Computed values

Formula; System; Functional; Remark; Result
substitution of C5H8NO2⁻ for H2O in aqueous [Al(H2O)6]³⁺ to form [Al(C5H9NO2)(OH)(H2O)4]²⁺; ligand, in any protonation state: L-prolinate; PBE0-D3(BJ)/SMD//B3LYP-D4 with 12 explicit outer waters; "the same calculation in ωB97M-V/SMD missed its lab check; the method's mean absolute error on like measurements is 2.2 log units"; log10 of the stability constant at 25 °C 7.9
reaction of [Mn(H2O)6]²⁺ with C6H4N3⁻ in water to give [Mn(C6H4N3)(H2O)5]⁺ and H2O; ligand, in any protonation state: benzotriazole; r²SCAN-D4/SMD//B3LYP-D4 with 12 explicit outer waters; "the same calculation in ωB97M-V/SMD missed its lab check; the method's mean absolute error on like measurements is 1.9 log units"; log10 of the stability constant at 25 °C 2.3
association of the [Pb(H2O)6]²⁺ and C6H5O7³⁻ ions in water to form [Pb(C6H5O7)(H2O)2]⁻ with loss of 4 H2O; ligand, in any protonation state: citrate; ωB97M-V/SMD//B3LYP-D4 with no outer waters; "this method missed its lab check; the method's mean absolute error on like measurements is 8.1 log units"; "log10 of the stability constant at 25 °C 20.3; standard free energy of reaction (ΔG°_r, 25 °C) -115.8 kJ mol⁻¹"
substitution of C6H4N3⁻ for H2O in aqueous [Au(H2O)4]³⁺ to form [Au(C6H5N3)(OH)(H2O)2]²⁺; ligand, in any protonation state: benzotriazole; r²SCAN-D4/SMD//B3LYP-D4 with 12 explicit outer waters; "the same calculation in ωB97M-V/SMD missed its lab check; the method's mean absolute error on like measurements is 1.9 log units"; log10 of the stability constant at 25 °C 16.9